Calculated properties

| compound | symmetry | functional | remark | mixing enthalpy with respect to C2/m ZrW2O8 and C2/m HfW2O8 [meV per atom] |
|---|---|---|---|---|
| HfZrW4O16 | No. 12 | rev-vdW-DF2 | doubtful: the cell and its end members may not have kept one structure | 0.086 |